An O atom (bonded to 2 Ga and 1 Zn; 3.18 Å from the defect) at interstitial H (charge +1; as a hydroxyl; nearest metals Ga at 2.4 Å, Ga at 2.5 Å, Ga at 2.7 Å, Ga at 3.1 Å and Ga at 3.4 Å) in amorphous Ga-Zn oxide (Ga:Zn = 5:1) was studied in r²SCAN (remark: not checked against measurements; a learned potential made the glass; includes a lasting rearrangement of the glass; without the cell's charged background, about 0.2 eV higher per unit of positive charge; with the core hole its sign may differ), where its initial-state O 1s binding-energy shift (relative to its element's mean in the defect-free film) equals 0.29 eV and its initial-state O 1s binding-energy shift (relative to the same atom without the defect) equals 0.03 eV.

Within r²SCAN, an O atom (bonded to 2 In and 2 Ga; 3.16 Å from the defect) at an O vacancy (charge 0; the missing O was bonded to 3 Ga; nearest metals Ga at 1.4 Å, Ga at 1.6 Å, Ga at 2.3 Å, In at 3.2 Å and In at 3.7 Å) in amorphous In-Ga oxide (In:Ga = 1:2) (remark: not checked against measurements; a learned potential made the glass; includes a lasting rearrangement of the glass; with the core hole its sign may differ) is found to have an initial-state O 1s binding-energy shift (relative to its element's mean in the defect-free film) of 0.82 eV and an initial-state O 1s binding-energy shift (relative to the same atom without the defect) of -0.09 eV.

Within r²SCAN, an O atom (bonded to 1 In and 3 Zn; 3.66 Å from the defect) at interstitial H (charge -1; as a hydroxyl; nearest metals Zn at 2.6 Å, In at 2.7 Å, Ga at 2.8 Å, Zn at 2.8 Å and In at 2.8 Å) in amorphous In-Ga-Zn oxide (In:Ga:Zn = 5:1:6) (remark: not checked against measurements; a learned potential made the glass; it may ionize in a larger cell; metals trap two of the electrons, and in HSE06 such forms are almost never as stable as charge +1; without the cell's charged background, about 0.2 eV higher per unit of positive charge; with the core hole its sign may differ) is found to have an initial-state O 1s binding-energy shift (relative to its element's mean in the defect-free film) of -0.17 eV and an initial-state O 1s binding-energy shift (relative to the same atom without the defect) of 0.06 eV.

An O atom (bonded to 2 In and 1 Ga; 2.71 Å from the defect) at an O vacancy holding one H (charge +1; as H on metal; the missing O was bonded to 2 Ga and 1 Zn; nearest metals Ga at 1.8 Å, Ga at 1.9 Å, Zn at 2.2 Å, Ga at 2.9 Å and Zn at 3.4 Å) in In-Ga-Zn oxide (amorphous, 1:3:2 metal atomic ratio) was studied in r²SCAN (remark: not checked against measurements; a learned potential made the glass; without the cell's charged background, about 0.2 eV higher per unit of positive charge; with the core hole its sign may differ), where its initial-state O 1s binding-energy shift (relative to its element's mean in the defect-free film) equals -0.23 eV and its initial-state O 1s binding-energy shift (relative to the same atom without the defect) equals 0.23 eV.

An O atom (bonded to 4 In; 3.36 Å from the defect) (the lower in shift of 2 such) at an O vacancy with one H 2.1 Å away (charge -1; as H on metal; the missing O was bonded to 3 In; the metals nearest to the vacant site are In at 1.6 Å, In at 1.8 Å, In at 2.1 Å, In at 3.6 Å and In at 3.8 Å) in amorphous In2O3 was studied in r²SCAN (remark: not checked against measurements; a learned potential made the glass; it may ionize in a larger cell; metals trap two of the electrons, and in HSE06 such forms are almost never as stable as charge +1; without the cell's charged background, about 0.2 eV higher per unit of positive charge; with the core hole its sign may differ), where its initial-state O 1s binding-energy shift (relative to its element's mean in the defect-free film) equals -0.26 eV and its initial-state O 1s binding-energy shift (relative to the same atom without the defect) equals -0.07 eV.

An O atom (bonded to 3 In and 1 Ga; 4.00 Å from the defect) at interstitial H (charge +1; as a hydroxyl; nearest metals In at 2.6 Å, Ga at 2.6 Å, Ga at 2.7 Å, In at 2.9 Å and In at 2.9 Å) in amorphous In-Ga mixed oxide with a molar In-to-Ga ratio of 3:1 was studied in r²SCAN (remark: not checked against measurements; a learned potential made the glass; without the cell's charged background, about 0.2 eV higher per unit of positive charge; with the core hole its sign may differ), where its initial-state O 1s binding-energy shift (relative to its element's mean in the defect-free film) equals 0.43 eV and its initial-state O 1s binding-energy shift (relative to the same atom without the defect) equals 0.13 eV.

Within r²SCAN, an O atom (bonded to 1 In and 2 Ga; 2.69 Å from the defect) at interstitial H (charge -1; as H on metal; nearest metals Ga at 1.6 Å, In at 1.9 Å, Ga at 2.9 Å, In at 3.3 Å and Ga at 3.4 Å) in In-Ga-Zn oxide (amorphous, 2:3:1 metal atomic ratio) (remark: not checked against measurements; a learned potential made the glass; usually not the lowest form at this charge; includes a lasting rearrangement of the glass; without the cell's charged background, about 0.2 eV higher per unit of positive charge; with the core hole its sign may differ) is found to have an initial-state O 1s binding-energy shift (relative to its element's mean in the defect-free film) of 0.21 eV and an initial-state O 1s binding-energy shift (relative to the same atom without the defect) of 0.61 eV.

An O atom (bonded to 1 In and 3 Zn; 3.86 Å from the defect) at an O vacancy holding one H (charge -1; as H on metal; the missing O was bonded to 1 In and 3 Zn; nearest metals Zn at 1.7 Å, Zn at 1.9 Å, In at 2.1 Å, Zn at 2.6 Å and Zn at 2.9 Å) in amorphous In-Zn oxide (In:Zn = 1:5) was studied in r²SCAN (remark: not checked against measurements; a learned potential made the glass; it may ionize in a larger cell; metals trap two of the electrons, and in HSE06 such forms are almost never as stable as charge +1; without the cell's charged background, about 0.2 eV higher per unit of positive charge; with the core hole its sign may differ), where its initial-state O 1s binding-energy shift (relative to its element's mean in the defect-free film) equals -0.20 eV and its initial-state O 1s binding-energy shift (relative to the same atom without the defect) equals 0.01 eV.

An O atom (of a hydroxyl; neighbours Ga at 2.00 Å (which has 5 O), In at 2.30 Å (6 O), In at 2.50 Å (5 O); H at 0.970 Å; 0.97 Å from the defect) at interstitial H (charge -1; as a hydroxyl; nearest metals Ga at 2.4 Å, In at 2.7 Å, In at 2.8 Å, Ga at 2.8 Å and In at 3.0 Å) in amorphous In-Ga mixed oxide with a molar In-to-Ga ratio of 2:1 was studied in r²SCAN (remark: not checked against measurements; a learned potential made the glass; it may ionize in a larger cell; metals trap two of the electrons, and in HSE06 such forms are almost never as stable as charge +1; without the cell's charged background, about 0.2 eV higher per unit of positive charge; with the core hole its sign may differ), where its initial-state O 1s binding-energy shift (relative to its element's mean in the defect-free film) equals 0.78 eV and its initial-state O 1s binding-energy shift (relative to the same atom without the defect) equals 0.79 eV.

Within r²SCAN, an O atom (bonded to 2 Ga and 1 Zn; 2.95 Å from the defect) at an O vacancy (charge +2; the missing O was bonded to 3 Ga; nearest metals Ga at 2.3 Å, Ga at 2.4 Å, Ga at 2.7 Å, Zn at 2.9 Å and Ga at 3.1 Å) in amorphous Ga-Zn mixed oxide with a molar Ga-to-Zn ratio of 2:1 (remark: not checked against measurements; a learned potential made the glass; includes a lasting rearrangement of the glass; without the cell's charged background, about 0.2 eV higher per unit of positive charge; with the core hole its sign may differ) is found to have an initial-state O 1s binding-energy shift (relative to its element's mean in the defect-free film) of 0.01 eV and an initial-state O 1s binding-energy shift (relative to the same atom without the defect) of 0.31 eV.

Within r²SCAN, an O atom (bonded to 4 Zn; 3.72 Å from the defect) at an O vacancy with one H 3.9 Å away (charge -1; as H on metal; the missing O was bonded to 1 Ga and 3 Zn; the metals nearest to the vacant site are Zn at 1.5 Å, Zn at 1.6 Å, Zn at 1.8 Å, Zn at 2.0 Å and Zn at 3.3 Å) in amorphous Ga-Zn mixed oxide with a molar Ga-to-Zn ratio of 1:2 (remark: not checked against measurements; a learned potential made the glass; metals trap two of the electrons, and in HSE06 such forms are almost never as stable as charge +1; without the cell's charged background, about 0.2 eV higher per unit of positive charge; with the core hole its sign may differ) is found to have an initial-state O 1s binding-energy shift (relative to its element's mean in the defect-free film) of 0.13 eV and an initial-state O 1s binding-energy shift (relative to the same atom without the defect) of -0.06 eV.

An O atom (bonded to 4 In; 3.60 Å from the defect) at an O vacancy (charge +2; the missing O was bonded to 2 In and 1 Zn; nearest metals Zn at 2.3 Å, In at 2.5 Å, In at 2.9 Å, Zn at 3.2 Å and In at 3.2 Å) in amorphous In-Zn mixed oxide with a molar In-to-Zn ratio of 5:1 was studied in r²SCAN (remark: not checked against measurements; a learned potential made the glass; without the cell's charged background, about 0.2 eV higher per unit of positive charge; with the core hole its sign may differ), where its initial-state O 1s binding-energy shift (relative to its element's mean in the defect-free film) equals 0.23 eV and its initial-state O 1s binding-energy shift (relative to the same atom without the defect) equals -0.07 eV.

An O atom (bonded to 1 In, 1 Ga and 1 Zn; 3.28 Å from the defect) at interstitial H (charge -1; as H on metal; nearest metals Ga at 1.6 Å, Zn at 2.1 Å, In at 2.8 Å, Zn at 3.0 Å and Zn at 3.2 Å) in amorphous In-Ga-Zn oxide (In:Ga:Zn = 1:2:1) was studied in r²SCAN (remark: not checked against measurements; a learned potential made the glass; usually not the lowest form at this charge; without the cell's charged background, about 0.2 eV higher per unit of positive charge; with the core hole its sign may differ), where its initial-state O 1s binding-energy shift (relative to its element's mean in the defect-free film) equals -0.41 eV and its initial-state O 1s binding-energy shift (relative to the same atom without the defect) equals -0.07 eV.

An O atom (bonded to 4 In; 2.84 Å from the defect) at an O vacancy (charge +2; the missing O was bonded to 3 In and 1 Zn; nearest metals In at 2.3 Å, In at 2.5 Å, In at 2.6 Å, In at 2.8 Å and Zn at 2.9 Å) in amorphous In-Zn mixed oxide with a molar In-to-Zn ratio of 2:1 was studied in r²SCAN (remark: not checked against measurements; a learned potential made the glass; includes a lasting rearrangement of the glass; without the cell's charged background, about 0.2 eV higher per unit of positive charge; with the core hole its sign may differ), where its initial-state O 1s binding-energy shift (relative to its element's mean in the defect-free film) equals -0.14 eV and its initial-state O 1s binding-energy shift (relative to the same atom without the defect) equals 0.03 eV.

An O atom (bonded to 1 In and 2 Ga; to 1 In and 3 Ga without the defect; 2.06 Å from the defect) at an O vacancy holding one H (charge -1; as H on metal; the missing O was bonded to 2 Ga and 1 Zn; nearest metals Ga at 1.4 Å, Zn at 1.9 Å, Ga at 2.3 Å, Ga at 3.0 Å and Zn at 3.4 Å) in amorphous InGaZnO4 was studied in r²SCAN (remark: not checked against measurements; a learned potential made the glass; it may ionize in a larger cell; metals trap two of the electrons, and in HSE06 such forms are almost never as stable as charge +1; without the cell's charged background, about 0.2 eV higher per unit of positive charge; with the core hole its sign may differ), where its initial-state O 1s binding-energy shift (relative to its element's mean in the defect-free film) equals -0.36 eV and its initial-state O 1s binding-energy shift (relative to the same atom without the defect) equals -0.10 eV.

An O atom (bonded to 1 Ga and 2 Zn; 3.56 Å from the defect) at interstitial H (charge -1; as a hydroxyl; nearest metals Ga at 2.5 Å, Ga at 2.6 Å, Zn at 2.6 Å, Zn at 2.9 Å and Zn at 3.4 Å) in amorphous Ga-Zn mixed oxide with a molar Ga-to-Zn ratio of 1:1 was studied in r²SCAN (remark: not checked against measurements; a learned potential made the glass; metals trap two of the electrons; includes a lasting rearrangement of the glass; without the cell's charged background, about 0.2 eV higher per unit of positive charge; with the core hole its sign may differ), where its initial-state O 1s binding-energy shift (relative to its element's mean in the defect-free film) equals -0.08 eV and its initial-state O 1s binding-energy shift (relative to the same atom without the defect) equals -0.01 eV.